{"formula": "a Ga vacancy near the interface of SiO2 on GaN(1-100)", "case": "3.4 Å into the GaN from interface 2, at a site bonded to 4 N", "xc": "DFT-HSE06", "remark": "one site in one model; this method missed its lab check", "isotropic N-14 hyperfine coupling of the atom with the most spin (charge state -2) [MHz]": 39.1}
{"formula": "O vacancy with added N near the amorphous SiO2/amorphous InGaZnO4 interface", "case": "0.8 angstroms inside the InGaZnO4 (amorphous) from interface 1", "xc": "DFT-HSE06", "remark": "one site in one model; this method missed its lab check", "isotropic N-14 hyperfine coupling of the atom with the most spin (charge state +4) [MHz]": 56.9}